DFT results

We ran MACE-MPA-0 (machine-learned potential) on GaAl4As4Sb in Imm2 (-0.75% biaxial strain in the (001) plane) and found that its strain energy Es is 0.726 meV atom⁻¹ and its mean biaxial stress (tension positive) is -0.640 GPa.
We ran LDA on ordered YSc0.5Al0.5N2 in C2/m, monoclinic (-1% uniaxial strain along [010]) and found that its strain energy Es is 1.118 meV atom⁻¹ and its stress along the uniaxial loading direction (positive for tension) is -3.064 GPa.
When rutile SnO2 in P42/mnm (+1.5% biaxial strain in the (100) plane) is calculated with WC, the strain energy Es is 3.859 meV atom⁻¹ and the mean biaxial stress (tension positive) is 3.293 GPa.
When VCoGe in Pnma, orthorhombic (-0.8% biaxial strain in the (001) plane) is calculated with MACE-MPA-0 (machine-learned potential), the strain energy Es is 1.250 meV atom⁻¹ and the mean biaxial stress (tension positive) is -1.917 GPa.
We ran PBEsol on ThBi in R-3m (-1% uniaxial strain along [0001]) (remark: doubtful) and found that its strain energy Es is 0.544 meV atom⁻¹.
When Ba2TlPCl2 in P-6m2, hexagonal (+4.5% biaxial strain in the (0001) plane) is calculated with PBEsol, the strain energy Es is 22.91 meV atom⁻¹ and the mean biaxial stress (tension positive) is 2.439 GPa.
When Ta3W13 in Amm2, orthorhombic (+1% uniaxial strain along [010]) is calculated with EAM (force field), the strain energy Es is 1.820 meV atom⁻¹ and the stress along the uniaxial loading direction (positive for tension) is 3.613 GPa.
We ran PBEsol on ordered Y3Ru2Zn0.5Cd0.5 in P4/mmm, tetragonal (-2.25% uniaxial strain along [001], other dimensions held) (remark: doubtful) and found that its strain energy Es is 3.667 meV atom⁻¹.
We ran r²SCAN on V5Ir in Cmmm (-1.5% biaxial strain in the (100) plane) (remark: doubtful) and found that its strain energy Es is 6.816 meV atom⁻¹.
When Fe2Co9Pd in P3m1, trigonal (-1% uniaxial strain along [0001]) is calculated with MACE-MPA-0 (machine-learned potential), the strain energy Es is 1.043 meV atom⁻¹ and the stress along the uniaxial loading direction (positive for tension) is -2.881 GPa.
When Fe2Si in P-3m1, trigonal (+1.6% uniaxial strain along [0001], other dimensions held) is calculated with PBEsol, the strain energy Es is 3.679 meV atom⁻¹ and the stress along the uniaxial loading direction (positive for tension) is 6.954 GPa.
When Bi3SbSeTe5 in Pm, monoclinic (+1% biaxial strain in the (001) plane) is calculated with rev-vdW-DF2, the strain energy Es is 1.256 meV atom⁻¹ and the mean biaxial stress (tension positive) is 0.600 GPa.
We ran PET-OMat-S (machine-learned potential) on YSc3Pd8Cu4 in Immm, orthorhombic (-0.75% uniaxial strain along [001]) and found that its strain energy Es is 0.353 meV atom⁻¹ and its stress along the uniaxial loading direction (positive for tension) is -1.018 GPa.
We ran PBEsol on gamma-CsPbI3 in Pnma (+0.75% biaxial strain in the (001) plane) and found that its strain energy Es is 0.132 meV atom⁻¹ and its mean biaxial stress (tension positive) is 0.175 GPa.
When cubic BaTiO3 (+3% shear strain between [001] and [110]) is calculated with PET-MAD-S 1.6 (machine-learned potential), the strain energy Es is 4.568 meV atom⁻¹ and the shear stress is 3.801 GPa.
When RuAl2 in I4/mmm (-1% uniaxial strain along [110]) is calculated with AM05, the strain energy Es is 1.373 meV atom⁻¹ and the stress along the uniaxial loading direction (positive for tension) is -3.163 GPa.